DFT results

Crystal	Symmetry	Case	Theory	Remark	Theoretical direct band gap [eV]
Rb2AlGaS4	C2	-	hybrid DFT (HSE06)	doubtful: the cell may not be fully relaxed	4.241
Bi2CaSr2	Cmc21	under biaxial strain of +3% in the (001) plane	TASK	-	1.069
CaLiCl3	Cmc21	under +2.25% shear between [001] and [010]	DD-PBE0	-	8.266
C4H7N3S2	P21/c	-	DD-RSH-CAM	doubtful: the cells may differ in a second way, such as a distortion that only some of them made, so their differences needn't come from the stated change	4.042